Computed values

| Formula | Symmetry | System | Functional | Result |
|---|---|---|---|---|
| SrCa3Si2 | Pmc21 | - | r²SCAN | maximum thickness-shear electromechanical coupling coefficient k² 1.3 %; maximum e31,f of a clamped film 0.35 C/m²; energy harvesting figure of merit in the optimum orientation 0.53 GPa |
| AgMg2AlSe4 | I-42m | 300 K | r2SCAN+rVV10 | κL along a 2.6 W/m·K; lattice contribution to the b-axis thermal conductivity 2.6 W/m·K; c-axis phonon thermal conductivity kph 2.5 W/m·K |